DFT results

Formula	Case	Functional	Remark	Result
Si3N4 (amorphous, surface NH2: 4.3 nm⁻², surface NH: 4.3 nm⁻²)	etch step (*N)3Si(NH2) + HF(g) + H2O(g) → (*N)2SiF(NH2) + *NH + H2O(g) (HF breaking the Si-N back bond, with H2O as the proton's relay), initial coordination shell of the reacting Si: 4 N at 1.73, 1.73, 1.79 and 1.79 Å, scissile bond 1.79 Å, supercell area 1.16 nm²	RPBE//r2SCAN+rVV10	not checked against measurements; a better way to the gas may need less; its edge-sharing tetrahedra may be unusually reactive; one patch of a glass that a learned potential made; one site of one small amorphous model; the surface is metastable, as it has a lower form	energy required to desorb the volatile reaction product 0.13 eV
α-quartz SiO2(10-10) with 7.6 vicinal silanols per nm²	etch step (*O)3Si(OH) + HF(g) + NH3(g) → (*O)2SiF(OH) + *OH + NH3(g) (HF breaking the Si-O back bond, with NH3 as the proton's relay), supercell cross-section 1.31 nm²	HSE06-D3(BJ)//r2SCAN+rVV10 with a CCSD(T) cluster correction	not checked against measurements; a better way to the gas may need less	energy required to desorb the volatile reaction product 0.45 eV
F-terminated rutile TiO2(110) with terminal and bridging fluorine densities of 5.2 and 5.2 nm⁻², respectively	etch step *TiF + *O + HF(g) + HF(g) → *TiF-F + *O-H + HF(g) (HF splitting its H-F bond over TiF and O, with a second HF as the proton's relay), 1.15 nm^2 surface supercell	RPBE//r2SCAN+rVV10	not checked against measurements; a better way to the gas may need less; sensitive to the slab's thickness; the surface is metastable, as it has a lower form	desorption energy of the gaseous reaction product 0.01 eV
amorphous HfO2 with 6.7 OH per nm²	etch step *Hf + *OH + HF(g) → *Hf-F + H2O(g) (HF turning OH into H2O), 1.19 nm² cell	r2SCAN+rVV10	not checked against measurements; a better way to the gas may need less; one patch of a glass that a learned potential made; other bonds change too	desorption energy of the gaseous reaction product 0.97 eV
stepped Cl-covered Si(001)-(2×1) with SB steps of the rebonded type	reaction H2(g) + Cl* → H* + HCl(g) (exchange with a surface group; the two bonds swap partners) at a surface Si atom that is rebonded to a step, periodic surface cell, 4.73 nm²	r2SCAN+rVV10	not checked against measurements; includes a rearrangement after desorption	energy cost of desorbing the gaseous product from the surface -0.07 eV
Ag(111) with 3.5 Br/nm² on the terrace	etch step *AgBr + *Br → AgBr2(g) (the Ag is an adatom, and takes Br from the terrace), 1.15 nm^2 surface supercell	r2SCAN+rVV10	not checked against measurements; the open-shell product is less sure	desorption energy of the gaseous reaction product 3.67 eV; product desorption energy from the most stable adsorption geometry found 3.93 eV
m-ZrO2(-111) surface hydroxylated with 4.5 bridge-bonded OH per nm²	reaction O-Zr(C5H5)(NMe2)2* + H2O → O-Zr(C5H5)(NMe2)(OH)* + HNMe2 (co-reactant's ligand exchange; following O-H* + ZrCp(NMe2)3 → O-Zr(C5H5)(NMe2)2* + HNMe2; the grafted Zr is bonded to two O of the surface), periodic surface cell, 1.33 nm²	rev-vdW-DF2//r2SCAN+rVV10	not checked against measurements; includes a rearrangement after desorption	energy cost of desorbing the gaseous product from the surface -0.82 eV
W(110) with 0.9 Cl/nm² on the terrace	etch step *WCl5 + *Cl → WCl6(g) (the W is an adatom, and takes Cl from the terrace), 1.13 nm^2 surface supercell	rev-vdW-DF2//r2SCAN+rVV10	not checked against measurements	product desorption energy from the most stable adsorption geometry found 3.06 eV